Simulation summary

Task: estimate the PBE+D3(BJ) result for tetragonal AuCuBr<sub>2</sub> (space group P-4m2) (remark: doubtful: the gap is so narrow that the bands may be inverted).
Answer: m<sub>e</sub>* 0.13 m₀

Q: What does PBE give for cubic SrPbTi<sub>2</sub>O<sub>6</sub> (space group Fm-3m) (remark: doubtful)?
A: The orientationally averaged effective hole mass (harmonic average) is 1.434 m₀.

Q: What does PBE give for trigonal CoAgCu (space group P3m1) (-4.5% equibiaxial strain in (0001))?
A: The total magnetic moment per atom is 0.00 μ_B/atom.

Task: estimate the r2SCAN+rVV10 result for rhombohedral GaAlAsSb (space group R3m).
Answer: computed band gap E<sub>g</sub> 0.79 eV